DFT results

Compound, Symmetry, Case, Functional, Remark, Result
simple cubic Sb, -, -, DFT-LDA, -, mean Fermi velocity 15.62 10⁵ m/s
SnSiSb2, P4/mmm, -, rev-vdW-DF2, doubtful, mean Fermi velocity 9.789 10⁵ m/s
B2 IrAl, "Pm-3m, #221", -, GGA-PBEsol, -, mean Fermi velocity 3.875 10⁵ m/s; shear modulus (Hill average) 100.0 GPa; Young's modulus (Hill average) 264.8 GPa; elastic constant C11 330.8 GPa; elastic constant C12 210.1 GPa; elastic constant C44 140.3 GPa
rock-salt TiC, Fm-3m, +1% biaxial strain in the (111) plane, GGA-PBE, doubtful, mean Fermi velocity 5.403 10⁵ m/s